When the aqueous conversion of [Co(C4H4O6)(H2O)4]⁺ (octahedral, singlet, ligand bound by 1 alcohol O and 1 carboxyl O, protonated at alcohol O and carboxyl O) to [Co(C4H4O6)(H2O)3]⁺ (octahedral, singlet, ligand bound by 1 alcohol OH and 2 carboxyl O, protonated at alcohol O and coordinated alcohol O) (balanced by liquid water; ligand, in any protonation state: L-tartrate) is calculated with LC-ωPBE-D3(BJ)/SMD//B3LYP-D4 with no outer waters (remark: not checked against measurements), the standard Gibbs energy change at 25 °C is 10.1 kJ mol⁻¹.

When Mg on the Hf site in monoclinic hafnium(IV) oxide [P2_1/c] (dopant-favourable growth limit, (Δμ_Mg, Δμ_Hf) = (-4.85, -9.21) eV with respect to the elements) is calculated with r2SCAN with HSE06 band edges (remark: not checked against measurements), the charge-state 0 formation energy (E_F at the VB maximum) is 3.41 eV, the charge-state -2 formation energy (E_F at the VB maximum) is 5.66 eV and the energy of defect formation with the Fermi level at the gap centre is -0.02 eV.

When atomic O adsorbed on Ir(111) precovered with 1.2 (MeCp) per nm² (1.61 nm² cell) is calculated with RPBE//rev-vdW-DF2 (remark: the same calculation in rev-vdW-DF2 missed its lab check on clean surfaces; the clean surface's cell may differ in width), the change in adsorption energy relative to the clean surface (positive = weaker binding) is 0.04 eV.

We ran rev-vdW-DF2//r2SCAN+rVV10 on a full inhibitor layer of HCOOH (bound by HCOOH → CHO2* + ½ H2) on Ru(0001) (clean surface) (1.57 nm² slab cell, inhibitor loading 7.6 molecules/nm²) (remark: r2SCAN+rVV10 missed its lab check on layers' densities and losses) and found that its layer-averaged reaction energy per molecule is -1.37 eV and its reaction energy for returning the most weakly bound molecule to the layer is -1.06 eV.

When the reaction In (adatom) + Ge (top layer) → In (top layer) + Ge (adatom) (an adatom's exchange into the top layer) on clean 2×1 Si(001) with all top-layer sites occupied by germanium (2.36 nm² surface cell) is calculated with transition-state theory on r2SCAN+rVV10 (remark: not checked against measurements; its electronic state is in doubt), the log10 of the rate constant in s⁻¹ at 400 °C is 0.9, the log10 of the rate constant in s⁻¹ at 600 °C is 3.6, the log10 of the rate constant in s⁻¹ at 800 °C is 5.3 and the log10 of the rate constant in s⁻¹ at 1000 °C is 6.5.

When an O atom (neighbours Ga at 1.80 Å (which has 4 O), Zn at 1.97 Å (4 O), In at 2.13 Å (6 O)) in amorphous In-Ga-Zn oxide (In:Ga:Zn = 4:1:1) (defect-free, quenched sample 1, 1 eV broadening, energy scale calibrated to ZnO's measured peak) is calculated with LAK with a full core hole on r2SCAN geometries (remark: not checked against measurements; a learned potential made the glass), the peak absorption cross section at the oxygen K edge (1st peak out of 2) is 1.08 Mb and the O K-edge XANES peak height (absolute cross section, 2nd of 2 peaks) is 0.80 Mb.

We ran r2SCAN on an In atom (neighbours O at 2.07, 2.09, 2.13, 2.13, 2.21 and 2.53 Å; nearest metal Ga at 3.01 Å; 3.4 Å from the defect) at an O vacancy (charge +1; the missing O was bonded to 3 Ga; nearest metals Ga at 1.9 Å, Ga at 2.0 Å, Ga at 2.5 Å, In at 3.2 Å and Ga at 3.3 Å) in amorphous oxide of In and Ga in the atomic ratio 1:2 (remark: a learned potential made the glass; it may ionize in a larger cell; this form is never the stable one in HSE06) and found that its s contribution to the local spin moment in the PAW sphere is 0.003 electrons, its l = 1 projected spin population in the atom's PAW augmentation sphere is 0.001 electrons and its local d spin magnetization in the PAW sphere is 0.000 electrons.

When the reaction Sn (second layer) + Si (top layer) → Sn (top layer) + Si (second layer) (direct exchange between the top two layers; the two bonded atoms swap places directly, with no adatom or vacancy to help) on Cl-covered Si(001)-2×1, strained by +3.0% in its plane (2.51 nm² cell) is calculated with transition-state theory on HSE06-D3(BJ)//r2SCAN+rVV10 (remark: not checked against measurements), the log10 of the rate constant in s⁻¹ at 400 °C is -12.5, the log10 of the rate constant in s⁻¹ at 600 °C is -6.6, the log10 of the rate constant in s⁻¹ at 800 °C is -2.8 and the log10 of the rate constant in s⁻¹ at 1000 °C is -0.3.

When the dissociation of adsorbed SiClF3 into adsorbed SiClF2 and adsorbed F on the Si-terminated (021) surface of C49-TiSi2 (indexed with a < c < b) is calculated with harmonic transition-state theory on RPBE//rev-vdW-DF2 (remark: DFT didn't follow the whole path), the 300 °C reverse rate constant per site at unit coverages, log10(k/s⁻¹) is 3.9 and the common logarithm of the reaction probability per molecule striking the surface from the gas at 300 °C is -12.6.

When the gas-phase reaction WCl5 + HF → WFCl4 + HCl is calculated with ωB97M-V//PBE0-D3(BJ) (remark: not checked against measurements; spin-orbit coupling is treated only roughly; the barrier from the reactants' complex may be much higher), the one-step enthalpic barrier at 298 K, measured from the isolated reactants is 9.9 kJ mol⁻¹, the ΔG^‡ at 298 K, 1 bar for one step, referenced to isolated reactants is 52 kJ mol⁻¹, the ΔG^‡ at 500 K, 1 bar for one step, referenced to isolated reactants is 80 kJ mol⁻¹ and the ΔG^‡ at 700 K, 1 bar for one step, referenced to isolated reactants is 108 kJ mol⁻¹.

When interstitial C in 4H-carborundum (4H polytype, charge state -1, S = 1/2, approximately Cs symmetry) is calculated with PBEsol on HSE06 geometries, the sum of C atomic spin populations is 0.81 electrons and the sum of Si atomic spin populations is 0.19 electrons.

When the gas-phase reaction Nb(CH3)3Cl2 → Nb(CH3)3Cl + Cl is calculated with a collision-limit estimate on r2SCAN-D4//PBE0-D3(BJ) with Lindemann falloff (remark: not checked against measurements), the decadic logarithm of the maximum rate coefficient in s⁻¹ at 300 °C in 100 Pa of N2 is -16.8.

When the reaction HCl(g) → Cl(surface) + 1/2 H2(g) on clean Al(100) surface after uptake of 3.1 Cl atoms/nm² (1.27 nm² surface cell) is calculated with r2SCAN+rVV10 (remark: this method missed its lab check; a rebuilt layer, which a real surface needn't reach), the ΔE_r averaged over coverage from 0 to this value is -1.40 eV.

We ran DD-PBE0 on HSE06 geometries on the vacancy–vacancy complex (V_{Hf}–V_{O}) in ordered Hf0.5Zr0.5O2 [Pc] (polar orthorhombic phase, Hf and Zr in alternate (001) planes, charge -3, spin 1/2, on the O site with 2 Hf and 1 Zr at a mean 2.11 Å, about C1 symmetry, nucleus: Hf with 6 O at 2.02 to 2.23 Å, 3.54 Å from the atom with the most spin) and found that its site spin magnetisation (Voronoi-cell integration) is 0.199 electrons.

We ran ωB97M-V/SMD//B3LYP-D4 on the aqueous cleavage of the Sb-O bond of Sb(OH)2-OSb(OH)2 (a cluster model of the native oxide of a III-V compound of Sb) by acid hydrolysis with H3O⁺ (extra explicit waters: 3, etchant: 1 M, mechanism: associative) (remark: this method missed its lab check; in ωB97M-V/SMD it lies below a neighboring minimum, so is no barrier from that side; probably too high, as the hydronium must stay beside the bond) and found that its G(TS1) − G(separated reactants) for Sb–O formation at 25 °C is 19.7 kJ mol⁻¹.

We ran LAK on r2SCAN geometries on an O atom (bonded to 1 In, 2 Ga and 1 Zn; 3.30 Å from the defect) at interstitial H (charge -1; as a hydroxyl; nearest metals Ga at 2.5 Å, Ga at 2.6 Å, Ga at 2.9 Å, Ga at 3.0 Å and Zn at 3.2 Å) in amorphous In-Ga-Zn oxide (In:Ga:Zn = 1:2:1) (remark: such values missed their lab check; a learned potential made the glass; metals trap two of the electrons, and in HSE06 such forms are almost never as stable as charge +1) and found that its ¹⁷O quadrupole coupling C_Q (eQV_zz/h) is 2.90 MHz.

When the gas-phase reaction InH2(iPr) → InH3 + propene is calculated with ωB97M-V//PBE0-D3(BJ) (remark: not checked against measurements), the ΔH_rxn at 298 K is 78.0 kJ mol⁻¹, the Gibbs free energy of reaction at 298 K and 1 bar is 37 kJ mol⁻¹, the Gibbs free energy of reaction at 500 K and 1 bar is 9 kJ mol⁻¹ and the Gibbs free energy of reaction at 700 K and 1 bar is -19 kJ mol⁻¹.

We ran r2SCAN+rVV10 on the reaction O-Sn(OMe)3* + H2O → O-Sn(OH)(OMe)2* + MeOH (co-reactant's ligand exchange; following O-H* + Sn(OMe)4 → O-Sn(OMe)3* + MeOH; the grafted Sn is bonded to one O and one OH of the surface) on amorphous InGaZnO4 with a surface OH concentration of 6.9 per nm² (1.16 nm² surface cell) (remark: not checked against measurements; one patch of a glass that a learned potential made) and found that its reactant adsorption energy (negative if bound) is -1.13 eV, its energy of the separated products relative to the separated reactants is 0.23 eV, its reaction energy at the most stable site found, from separated reactants to separated products is -0.01 eV, its reaction energy to the adsorbed product state, referenced to the separated reactants, before desorption is -0.72 eV and its desorption energy of the gaseous product is 0.94 eV.

When Rb3Au7 [Cmmm] (r2SCAN structure, axes a < c < b) is calculated with LAK, the (ρ₀λ)_a, constant mean free path is 62.4 ×10⁻¹⁶ Ω m², the ρ₀λ product along b (constant mean free path approximation) is 53.5 ×10⁻¹⁶ Ω m², the ρ₀λ product along c (constant mean free path approximation) is 19.9 ×10⁻¹⁶ Ω m² and the ρ·λ (constant-MFP model, with ρ taken as 3/Tr σ) is 35.3 ×10⁻¹⁶ Ω m².

When the reaction O(surface) + 2 HF(g) → 2 F(surface) + H2O(g) on initially clean α-MoO3(010) surface with 0.8 O atoms per nm² each replaced by 2 F (1.29 nm² surface cell) is calculated with HSE06//r2SCAN+rVV10 (remark: not checked against measurements; the slab may be too thin), the ΔE_r averaged over coverage from 0 to this value is 0.26 eV.

When the electron-induced heterolytic dissociation IrH(CO)4 → IrH(CO)3⁻ + CO⁺ in the gas phase is calculated with r2SCAN-D4//ωB97X-D3(BJ) (remark: not checked against measurements), the thermochemical onset at 0 K is 13.62 eV.

When monoclinic (P21/c) ZrO2 with Y on 3.12% of the cation sites, Sc on 3.12% of the cation sites and compensating vacancies on 1.56% of the O sites (stress-free, one quasi-random Zr30YScO63 cell) is calculated with HSE06 on r2SCAN+rVV10 geometries (remark: not checked against measurements), the computed VBM–CBM gap (counting any defect levels) is 5.1 eV.

We ran r2SCAN+rVV10 on a single Ru adatom on Cu(111) with Ni in a quarter of its top layer (remark: the added element's arrangement is assumed) and found that its shortest interatomic distance to Cu at the top of the lowest hopping barrier is 2.42 Å, its z_TS − z_top(clean) for the lowest-barrier hop is 1.86 Å, its Bader charge at the transition state for the most favourable hop is 0.14 e and its abs(μ_spin) on the adatom (Hirshfeld, easiest-hop saddle) is 2.67 μ_B.

When the reaction MoO2(acac)2 → MoO2(acac)* + acac* (MoO2(acac)2 = bis(acetylacetonato)dioxomolybdenum) on amorphous TiO2 with 4.1 OH per nm² (1.46 nm² cell) is calculated with HSE06-D3(BJ)//r2SCAN+rVV10 (remark: r2SCAN+rVV10 missed its lab check on barriers; a higher saddle may lie on the way; an unconfirmed saddle; one patch of a glass that a learned potential made), the E_TS relative to the separated reactants is -1.15 eV.

When the Li–Li complex (Li_{Ga}–Li_{i}) in β-gallium sesquioxide [C2/m] (charge-state-specific ground-state geometry) is calculated with HSE06 (remark: not checked against measurements), the shift of the defect formation energy on -1.5% hydrostatic volume change, q = -1, Fermi level pinned at the valence band maximum is 119 meV, the shift of the defect formation energy on +1.5% hydrostatic volume change, q = -1, Fermi level pinned at the valence band maximum is -120 meV, the change in defect formation energy at -2% biaxial strain in the (001) plane for charge state -1, with the Fermi level at the VBM is 347 meV, the change in defect formation energy at +2% biaxial strain in the (001) plane for charge state -1, with the Fermi level at the VBM is -422 meV, the ΔE_f (q = -1, E_F = E_VBM) at -1% strain under uniaxial stress along [100] is 95 meV and the ΔE_f (q = -1, E_F = E_VBM) at +1% strain under uniaxial stress along [100] is -100 meV.

When polar orthorhombic (Pca21) HfO2 with Sc on 3.12% of the cation sites and Ta on 3.12% of the cation sites (stress-free, one quasi-random Hf30ScTaO64 cell, single domain, axis 1 the long one and 3 along the polarization as counted from fluorite) is calculated with r2SCAN+rVV10 (remark: not checked against measurements), the e33 piezoelectric coefficient is -1.38 C/m2, the e31 piezoelectric coefficient is -1.63 C/m2, the e32 piezoelectric coefficient is -1.46 C/m2, the e15 piezoelectric coefficient is -0.25 C/m2 and the e24 piezoelectric coefficient is 0.64 C/m2.

We ran rev-vdW-DF2 on the band of the twist of SiH2 bonded to C and Si (mixed with the rock of CH3 bonded to Si; bend of SiH bonded to three Si; one mode per cell) at the reacting site after the step SiH3CH3(g) → SiH2CH3* + H* (at two bonded surface atoms (bare Si and bare Si)) on Si(110) with adsorbed H covering the rest of the surface (cell area 1.3 nm²) (remark: not checked against measurements; the product may have lower forms) and found that its per-cell infrared absorption intensity for light polarized normal to the surface is 1.2 km/mol.

When adsorbed Al(CH3)2Cl on Al/Ir-terminated IrAl(110) is calculated with rev-vdW-DF2, the ΔZPVE on adsorption is 0.05 eV, the net adsorbate charge (Bader partitioning of the electron density) is 0.33 e, the ΔΦ upon adsorption (1 adsorbate per 1.02 nm²) is -0.15 eV and the highest harmonic vibrational frequency of the adsorbate is 3015 cm⁻¹.

When an In atom (neighbours O at 2.12, 2.15, 2.19, 2.21, 2.26 and 2.43 Å; nearest metal Zn at 3.11 Å; 5.46 Å from the defect) at an O vacancy holding one H (charge 0; as H on metal; the missing O was bonded to 4 In; nearest metals In at 2.0 Å, In at 2.2 Å, In at 2.2 Å, In at 2.7 Å and Zn at 3.6 Å) in amorphous In-Zn oxide (In:Zn = 2:1) is calculated with LAK on r2SCAN geometries (remark: not checked against measurements; a learned potential made the glass; it may ionize in a larger cell; the isotropic part lacks core polarization; this form is never the stable one in HSE06), the isotropic hyperfine constant A_iso of ¹¹⁵In is 86.0 MHz, the ¹¹⁵In HFCC (smallest-magnitude principal component) is 83.0 MHz, the ¹¹⁵In A-tensor principal value (middle by absolute value) is 83.0 MHz and the largest-magnitude eigenvalue of the In-115 hyperfine matrix is 90.0 MHz.

When adsorbed SiH2SiH2 on Co/Si-terminated CoSi2(110) is calculated with optB88-vdW//rev-vdW-DF2 (remark: the same calculation in rev-vdW-DF2 missed its lab check), the formation energy referenced to gas-phase SiH4 and H2 is -1.64 eV.

When polar orthorhombic (Pca21) Hf0.5Zr0.5O2 with Dy on 18.8% of the cation sites and compensating vacancies on 4.69% of the O sites (stress-free, one quasi-random Hf13Zr13Dy6O61 cell, single domain, axis 1 the long one and 3 along the polarization as counted from fluorite) is calculated with HSE06 (remark: not checked against measurements; the polar phase is strongly distorted; a more distorted form of the stress-free polar phase is lower; uncertain, as one strain is very soft), the d31 is 0.9 pm/V, the d32 is -1.2 pm/V, the d15 is 0.4 pm/V and the d24 is 9.2 pm/V.

When the gas-phase dissociative electron attachment e⁻ + SFBr → SF⁻ + Br is calculated with CCSD(T)//ωB97X-D3(BJ) (remark: not checked against measurements), the thermochemical onset at 0 K is 0.00 eV.